cubic PtAg3 (Pm-3m), Zn_Pt defect, substituted fraction x = 1/8 / LDA (remark: doubtful: it includes the strain energy of another functional's geometry) / substitution energy E_sub: -0.52 eV
trigonal TiSi2 (P3212), Pb_Si defect, substituted fraction x = 1/18 / GGA-PBEsol / substitution energy E_sub: 2.47 eV
tetragonal Nb7V (I4/mmm), neutral Vac_Nb defect (next to 13 Nb and 1 V), 32-atom simulation cell / HSEsol / DOS within ~0.4 eV of EF: 1.167 states/eV per atom
rhombohedral YZnAsO (R-3m), (11-20) surface plane, 9.8 Å thick layer / HSE / surface energy per unit area: 0.79 J/m^2